tetragonal Hf₂MnPt₉ [I4/mmm, tetragonal]
functional: DFT (r2SCAN)
remark: not the ground state
formation energy: -0.95 eV per atom

rhombohedral Pt₂Ag₃ [R-3m, rhombohedral]
functional: MS-B86bl
remark: doubtful: it includes the strain energy of another functional's geometry
formation energy: -0.02 eV per atom

tetragonal Hf₂FeIr₂CoGa₂ [P-4m2, tetragonal]
functional: hybrid DFT (HSE06)
formation energy: -0.69 eV per atom

hexagonal WGe₂ [P6₂22, hexagonal]
functional: SCAN
formation energy: 0.17 eV per atom

cubic TiCoFe₄ [F-43m, cubic]
functional: RPA@PBEsol
remark: doubtful: it includes the strain energy of another functional's geometry
formation energy: -0.05 eV per atom

rhombohedral ScBi₂S₄ [R-3m, rhombohedral]
functional: hybrid DFT (HSE06)
remark: doubtful: it includes the strain energy of another functional's geometry
formation energy: -0.78 eV per atom

orthorhombic Ni₆GaAl₅ [Cmmm, orthorhombic]
functional: hybrid DFT (HSE06)
remark: doubtful: it includes the strain energy of another functional's geometry
formation energy: -0.68 eV per atom

monoclinic Fe₈P₂Sb₅As [Cm, monoclinic]
functional: hybrid DFT (HSE06)
remark: doubtful: it includes the strain energy of another functional's geometry
formation energy: 0.30 eV per atom

orthorhombic Pb₂SnZr₃O₉ [Cmmm, orthorhombic]
functional: DFT (PBEsol)
formation energy: -2.49 eV per atom

La3Sn4Ge2 [C2/m]
functional: DFT (r2SCAN)
formation energy: -0.64 eV per atom

tetragonal SrAu₂Ga₂ [P4/nmm, tetragonal]
functional: revTPSS
remark: doubtful: it includes the strain energy of another functional's geometry
formation energy: -0.56 eV per atom

trigonal Sn₆GeC₅ [P3m1, trigonal]
functional: PET-OMat-S (machine-learned potential)
formation energy: 0.87 eV per atom